Simulation summary

DFT-LDA predicts that HfMoSi4Zr4 in P4/m, tetragonal (remark: doubtful: it includes the strain energy of another functional's geometry) has an E_form of -0.90 eV per atom.
r²SCAN+D3(BJ) gives AgH4C2N3S2 in P21/c a conduction-band effective mass of 3.78 m_e.
hybrid DFT (HSE06) gives AgBiCuO3 in Pc, monoclinic a theoretical bandgap of 0.40 eV.
DFT (PBEsol) gives Ge2HfO8Ti in Imm2, orthorhombic (+0.75% (001) biaxial strain) an average volume per atom of 10.6 Å³/atom.
DFT (PBEsol) gives Cu6Pd2Pt in C2/m, monoclinic an E_form of -0.10 eV per atom.
hybrid DFT (HSE06) predicts that AuFe in P4/mmm, tetragonal has an E_form of -0.04 eV per atom.
r²SCAN+D3(BJ)-ATM predicts that Cs2TiI6 in Fm-3m has a minimum optical phonon frequency ω_min at the Γ point (imaginary modes negative) of 23.50 cm^-1 and a birefringence Δn (n_e − n_o) of 0.000.
LAK gives As2La2O2TiZn in P-4m2, tetragonal a density of states N(E) averaged over approximately E_F ± 0.2 eV of 0.456 states/eV per atom.
hybrid DFT (HSE06) predicts that Al15La3O37Si5 in Cc, monoclinic has a first-shell ⟨d⟩ at the Si site of 1.853 angstrom.
AM05 gives CoPtTi6 in I4/mmm, tetragonal (remark: doubtful: it includes the strain energy of another functional's geometry) an E_form of -0.34 eV per atom.
DFT (r2SCAN) gives CoCr8 in I4/mmm, tetragonal (uniaxial [100] strain of +2.4%) (remark: doubtful) a density of states N(E) averaged over approximately E_F ± 0.2 eV of 0.778 states/eV per atom, a spin polarisation near the Fermi level of 17.17 %, a max. atomic spin moment m_s of 1.730 μ_B, a strain energy per atom of 6.258 meV per atom and a σ (uniaxial, tension positive) of 7.179 GPa.
vdW-DF2 gives Hf5Ta4Ti in P4/mmm, tetragonal a density of states N(E) averaged over approximately E_F ± 0.2 eV of 1.750 states/eV per atom.
DFT (r2SCAN) gives Ag8Ga in I4/mmm, tetragonal an E_form of 0.01 eV per atom.
SOGGA predicts that CoInMn2 in F-43m, cubic (remark: doubtful) has a density of states N(E) averaged over approximately E_F ± 0.2 eV of 0.534 states/eV per atom, a Fermi-surface average of v_F of 1.753 10⁵ m/s, a spin polarisation near the Fermi level of 18.77 % and a max. atomic spin moment m_s of 3.070 μ_B.
WC gives CPb2Sn in Ama2, orthorhombic (+1.5% equibiaxial strain in (001), other strain components zero) a density of states N(E) averaged over approximately E_F ± 0.2 eV of 0.333 states/eV per atom.
GAM gives LaAu2Cu2 in I4/mmm (remark: doubtful: it relaxed to a cell whose proportions differ from the given one's by over 8%) an average volume per atom of 21.7 Å³/atom.